Computed values

According to PBEsol+D3, Na2SrSnS4 (space group I-42m) (remark: without LO-TO splitting) has a highest phonon wavenumber at q = 0 (without LO–TO splitting) of 343 cm^-1.
At the HSE06 level, SrCuF4 (strontium copper fluoride) (space group I4/mcm, tetragonal) shows a magnetic moment per atom of 0.17 Bohr magnetons per atom.
According to rev-vdW-DF2, RbICl (space group P-1) has a formation enthalpy of -1.54 eV/atom.
At the LDA level, Sn4SSe2Te (space group Cmmm, orthorhombic) shows an incompressibility of 57 GPa.
At the r²SCAN+D3(BJ) level, Ca3MgO4 (calcium magnesium oxide) (space group Cmmm, orthorhombic) shows a theoretical bandgap energy of 4.46 eV.
At the r²SCAN+rVV10 level, Ti2HgCl4 (titanium mercury chloride) (space group C2/m, monoclinic) (at 2 GPa) shows a theoretical direct band gap of 0.369 eV.
According to MGGAC, GeC (germanium carbide) (space group P4_2/mnm, tetragonal) has a theoretical direct band gap of 3.004 eV.
At the r2SCAN level, Sc2O (scandium oxide) (space group P6_3mc, hexagonal) (remark: doubtful) shows a room-temperature resistivity of 127.7 micro-ohm cm.